{"formula": "bare monoclinic HfO2(001)", "case": "surface Hf atom (bonded to 4 O, and to 2 Cl of the adsorbate; 0.8 Å below the adsorbate-free surface's top heavy atom) beside intact adsorbed BCl3, coverage 0.95 per nm²", "xc": "r²SCAN on r²SCAN+rVV10 geometries", "remark": "the surface is metastable, as it has a lower form; at best metastable, as a reacted form is lower; a bond of the surface opens", "Q_Bader of Hf (ground state) [e]": 2.52, "final-state Bader charge of Hf, including the core-hole charge [e]": 2.63}
{"formula": "titanium disilicide", "sg": "Cmcm", "case": "vacancy-mediated Hf diffusion, on Ti's site, paired with a vacancy of Ti, axes a < c < b", "xc": "DFT-r2SCAN", "QTAIM charge of Hf in the ground-state configuration [e]": 1.37, "magnetic moment of Hf in the lowest-energy state [μB]": 0, "ground-state relaxation volume [Å³]": 0.8, "shortest Hf-Si distance in the lowest-energy state [Å]": 2.62, "shortest Hf-Ti distance in the lowest-energy state [Å]": 3.30}
{"formula": "hydroxyl-terminated hexagonal La₂O₃(0001) with a surface OH density of 10.0 nm⁻²", "case": "Hf atom (in C6H17HfN2O; bonded to 2 N and O, and to 3 O of the surface) of the adsorbed product of the step O-Hf(NEtMe)3* + H2O → O-Hf(NEtMe)2(OH)* + HNEtMe (earlier: Hf(NEtMe)4 binds at O-H and loses NEtMe as HNEtMe), coverage 0.83 per nm²", "xc": "r²SCAN on r²SCAN+rVV10 geometries", "remark": "one of several forms of this termination; the surface is metastable, as it has a lower form; the product may have lower forms", "Q_Bader of Hf (ground state) [e]": 2.52}
{"formula": "Ge(100)-(2×1) slab with one OH at the same end of every dimer in a row and one H at the opposite end", "case": "Hf atom (in C11H24HfN3; bonded to 3 N and 5 C, and to O of the surface) of reacted HfCp(NMe2)3 (turned into C11H24HfN3 (with H from the slab, on O)), coverage 0.78 per nm²", "xc": "r²SCAN on r²SCAN+rVV10 geometries", "remark": "other products may be lower", "Q_Bader of Hf (ground state) [e]": 2.38, "final-state Bader charge of Hf, including the core-hole charge [e]": 2.36, "number of electrons gained by the adsorbate on core-hole formation from Bader analysis, which overestimates the charge transfer": 0.26}
{"formula": "hafnon (hafnium(IV) silicate)", "case": "nearest-neighbor V_O–Hᵢ pair, charge -1, atom: Hf with 1 H at 1.92 Å and 7 O at 2.15 to 2.53 Å, 1.8 Å from the defect", "xc": "DFT-r2SCAN", "remark": "the vacancy's electrons may be shared out unevenly", "QTAIM atomic charge of Hf in the ground state [e]": 2.50, "Δq_Bader(Hf) relative to the pristine bulk [e]": -0.24}